{"formula": "Pu₂PoO₆", "sg": "P3̄m1", "xc": "r2SCAN shifted to the HSE06 gap", "refractive index perpendicular to the c axis at 589 nm": 2.48, "n_c(589 nm)": 2.56}
{"formula": "Li₃CeSc₂Te₆", "sg": "C2/m", "xc": "r2SCAN+rVV10 shifted to the HSE06 gap", "refractive index at 589 nm normal to the ab plane": 2.90, "n(589 nm) at 19° from the b axis": 3.16, "refractive index at 589 nm for light polarized at 19° to a": 3.17}
{"formula": "MgIrTaO6", "sg": "P42nm", "xc": "r2SCAN shifted to the HSE06 gap", "refractive index perpendicular to the c axis at 589 nm": 3.35, "n_c(589 nm)": 3.33}
{"formula": "KAtBr₄", "sg": "I4/mcm", "xc": "r2SCAN+rVV10 shifted to the HSE06 gap", "refractive index perpendicular to the c axis at 589 nm": 2.25, "n_c(589 nm)": 2.73}
{"formula": "C₈H₁₂Br₂O₄", "sg": "P2₁/c", "xc": "r2SCAN+rVV10 shifted to the HSE06 gap", "refractive index at 589 nm for light polarized at 34° to a": 1.62, "n (λ = 589 nm, E at 35° to c)": 1.65, "real part of the refractive index for E ∥ b at 589 nm": 1.73}
{"formula": "low-temperature trivanadium pentoxide", "xc": "r2SCAN+U shifted to the HSE06 gap", "n (λ = 589 nm, E at 7° to c)": 3.18, "real part of the refractive index for E ∥ b at 589 nm": 3.46, "n (λ = 589 nm, E nearly ⊥ bc)": 3.81}
{"formula": "TbCuSnS₃", "sg": "P2₁/m", "xc": "r2SCAN shifted to the HSE06 gap", "real part of the refractive index for E ∥ b at 589 nm": 3.08, "refractive index at 589 nm for light polarized at 7° to a": 3.12, "index of refraction at 589 nm almost perpendicular to the ab-plane": 3.15}
{"formula": "BaYCrO₄", "sg": "Pnma", "xc": "r2SCAN+U shifted to the HSE06 gap", "a-axis refractive index at 589 nm": 2.10, "real part of the refractive index for E ∥ b at 589 nm": 2.08, "n_c(589 nm)": 2.11}
{"formula": "Pr₂MoTe₄O₁₄", "sg": "P1̄", "xc": "r2SCAN shifted to the HSE06 gap", "n(589 nm) at 17° from the b axis": 2.01, "n (λ = 589 nm, E at 33° to c)": 2.06, "refractive index at 589 nm for light polarized at 16° to a": 2.11}
{"formula": "Na₂GeS₃", "sg": "P2₁/c", "xc": "r2SCAN shifted to the HSE06 gap", "index of refraction at 589 nm almost perpendicular to the ab-plane": 2.11, "refractive index at 589 nm for light polarized at 8° to a": 2.15, "real part of the refractive index for E ∥ b at 589 nm": 2.16}
{"formula": "Na₂CaUCl₈", "sg": "P2/m", "xc": "r2SCAN+U shifted to the HSE06 gap", "refractive index at 589 nm for light polarized at 37° to a": 1.66, "real part of the refractive index for E ∥ b at 589 nm": 1.70, "n (λ = 589 nm, E at 40° to c)": 1.71}
{"formula": "Nd₂GdAuO₆", "sg": "P1̄", "xc": "r2SCAN shifted to the HSE06 gap", "refractive index at 589 nm for light polarized at 37° to a": 2.02, "n (λ = 589 nm, E at 30° to c)": 2.22, "n(589 nm) at 21° from the b axis": 2.29}
{"formula": "DyAl₃C₃", "sg": "P6₃/mmc", "xc": "r2SCAN shifted to the HSE06 gap", "refractive index perpendicular to the c axis at 589 nm": 3.49, "n_c(589 nm)": 3.70}
{"formula": "CsSiHTeSe", "sg": "Cm", "xc": "r2SCAN+rVV10 shifted to the HSE06 gap", "n (λ = 589 nm, E at 31° to c)": 2.05, "refractive index at 589 nm for light polarized at 55° to a": 2.44, "real part of the refractive index for E ∥ b at 589 nm": 2.88}
{"formula": "Wadsley–Roth Nb₉VO₂₅", "xc": "r2SCAN shifted to the HSE06 gap", "refractive index perpendicular to the c axis at 589 nm": 2.33, "n_c(589 nm)": 2.27}
{"formula": "V3SeBr7", "sg": "Cm", "xc": "r2SCAN+U+rVV10 shifted to the HSE06 gap", "refractive index at 589 nm for light polarized at 40° to a": 2.39, "n (λ = 589 nm, E at 41° to c)": 2.84, "real part of the refractive index for E ∥ b at 589 nm": 3.04}